| Crystal | Space group | Case | experiment | Method | Remark | Result |
|---|---|---|---|---|---|---|
| powellite (calcium molybdate) | - | (001) slab, d_slab = 8.7 Å | - | MS2 | - | EA 4.18 eV |
| orthorhombic Cu2Zn | Cmcm | - | - | GGA-PBEsol | - | lattice constant a 3.576 angstrom; length of lattice vector b 10.97 angstrom; lattice constant c 3.685 angstrom; density ρ 8.841 g/cc; mean nearest-neighbor separation 2.530 angstrom; shortest interatomic distance d_min 2.511 angstrom |
| Cd3ZnS2Se2 | Cm | (010) surface, 8.4 Å film | - | GGA-PBE | - | mean nearest-neighbor separation 2.453 angstrom; slab thickness d between the centres of the outermost atoms 6.887 angstrom; shortest interatomic distance d_min 2.306 angstrom |
| hexagonal molybdenum mononitride (MoN) | P63/mmc | (11-20) slab, d_slab = 7.2 Å | - | AM05 | - | mean density of states in a window of roughly ±0.2 eV centred on EF 0.601 states/eV per atom |
| KMnP | P4/nmm | Rb substituting for K, under -1.5% of biaxial strain in the (001) plane, 12.5% Rb | - | GGA-PBE | not the ground state | lattice constant a 3.737 angstrom; lattice constant c 10.91 angstrom; ⟨dNN⟩ (dopant site, 4-fold coordination) 3.381 angstrom; relative change in mean atomic volume 1.206 % |
| stishovite (silica) | P42/mnm | (001) slab, d_slab = 4.0 Å | SiO2 (phase not stated): electron affinity = 0.9 eV | GGA-PBEsol | - | EA 5.10 eV |
| tetragonal LaYAl4 | I-4m2 | - | - | LAK | - | mean density of states in a window of roughly ±0.4 eV centred on EF 0.481 states/eV per atom |
| orthorhombic MgCdHgTe3 | C222 | - | - | LAK | doubtful: it includes the strain energy of another functional's geometry | E_form -0.52 eV per atom |